Calculations on a parallel bilayer of GaSe-type AlSe on HfSe2 in AbC CaaC stacking (bottom-up stacking notation, uppercase anions, strained into a commensurate 1×1 cell) with optB86b-vdW (remark: not checked against measurements; sensitive to the choice of valence shells) yield an energy relative to AbC AbbA stacking of 76.10 meV per unit cell and an interlayer spacing between the facing atomic planes of 3.735 Å.
Calculations on a parallel bilayer of GaSe-type AlSe on SnS2 with its upper layer shifted 1/6 of the cell's long diagonal from AbC CaaC stacking (A/B/C positions listed from the lowest plane, anions capitalized, commensurate cell from straining to a common lattice, AbC AbbA is at 1/3) with r²SCAN+rVV10 (remark: not checked against measurements) yield an energy relative to AbC AbbA stacking of 42.41 meV per unit cell, an interlayer spacing between the facing atomic planes of 3.589 Å and an electrostatic potential step (vacuum above minus below) of 38.0 mV.
With rev-vdW-DF2, we obtain for a bilayer of GaSe-type Ga2SSe (S-Ga-Ga-Se from the bottom) on ZrS2 midway between AbC AbbA and AbC BccB stacking (bottom-up stacking notation, uppercase anions, strained into a commensurate 1×1 cell) (remark: not checked against measurements; sensitive to the choice of valence shells) an energy relative to AbC AbbA stacking of 23.59 meV per unit cell and an interlayer spacing between the facing atomic planes of 3.133 Å.
With DFT (LDA), we obtain for a bilayer of GaSe-type GaInS2 (S-Ga-In-S from the bottom) on HfSe2 in AbC CaaC stacking (bottom-up stacking notation, uppercase anions, strained into a commensurate 1×1 cell) (remark: not checked against measurements) an energy relative to AbC AbbA stacking of 78.88 meV per unit cell, an interlayer spacing between the facing atomic planes of 3.602 Å and an electrostatic potential step (vacuum above minus below) of -228.2 mV.
With r²SCAN+rVV10, we obtain for a bilayer of GaSe-type GaInS2 (S-In-Ga-S from the bottom) on PtSe2 with its upper layer shifted 5/12 of the cell's long diagonal from AbC CaaC stacking (A/B/C positions listed from the lowest plane, anions capitalized, commensurate cell from straining to a common lattice, AbC AbbA is at 1/3) (remark: not checked against measurements) an energy relative to AbC AbbA stacking of 8.71 meV per unit cell, an interlayer spacing between the facing atomic planes of 3.154 Å and an electrostatic potential step (vacuum above minus below) of 485.5 mV.